Calculated properties

Within r2SCAN+rVV10, K2PmSmTe4 in No. 10 is found to have a density of states effective mass for electrons of 1.2 m0, a NC (300 K) of 3.3e+19 cm^-3, an energy difference between the first and second conduction bands of 0.00 eV, a mh of 0.53 m0, a mdh* of 1.0 m0 and a valence-band effective DOS at 300 K of 2.5e+19 cm^-3.
Na2InMoF8 in No. 65 was studied in r2SCAN+U, where its density of states effective mass for electrons equals 0.50 m0, its NC (300 K) equals 8.9e+18 cm^-3, its energy of the next same-spin conduction band above the lowest conduction band equals 1.63 eV, its absolute energy difference between the majority- and minority-spin conduction band edges equals 0.07 eV, its mh equals 16 m0 and its mdh* equals 10 m0.
AlSCl7 in Pc was studied in r2SCAN+rVV10, where its density of states effective mass for electrons equals 16 m0, its NC (300 K) equals 1.7e+21 cm^-3, its energy difference between the first and second conduction bands equals 0.00 eV, its mh equals 5.7 m0, its mdh* equals 8.4 m0 and its valence-band effective DOS at 300 K equals 6.1e+20 cm^-3.
Within r2SCAN+rVV10, LiTlNpSe3 in No. 63 is found to have a density of states effective mass for electrons of 3.9 m0, a NC (300 K) of 1.9e+20 cm^-3, an energy of the next same-spin conduction band above the lowest conduction band of 0.05 eV, an absolute energy difference between the majority- and minority-spin conduction band edges of 1.00 eV, a mh of 2.3 m0 and a mdh* of 2.5 m0.